Formula	Symmetry	Case	Theory	Remark	Result	observed
CrN	I4/mmm	biaxial ε$_∥$ = -1.2%, (100) plane	PBEsol	-	lattice constant c 4.011 Å; density 6.595 g/cm³; mean distance to the nearest neighbour 2.005 Å; shortest distance from N to its first shell of neighbours 2.005 Å; longest distance from N to its first shell of neighbours 2.036 Å; strain normal to the (100) plane 0.850 %	unstrained CrN (fcc, Fm-3m): density 6.12 g/cm³
ordered HfS$_{1.5}$Se$_{0.5}$	P3m1	-	PBE+D3(BJ)	doubtful	lattice constant c 11.69 Å	-